When a surface Al atom (bonded to 3 O, and to Cl of the adsorbate; 0.2 Å above the adsorbate-free surface's top heavy atom; one of 3 alike) beside reacted SiHCl3 (split into Cl2HSi (on Al and O) and Cl (on Al)) on clean α-Al₂O₃(0001) slab (coverage 0.73 per nm²) is calculated with r2SCAN+rVV10 (remark: other products may be lower), the min. Al-O bond distance is 1.70 Å, the longest Al-O bond distance is 1.72 Å and the Al(surface)-Cl(adsorbate) bond distance is 2.37 Å.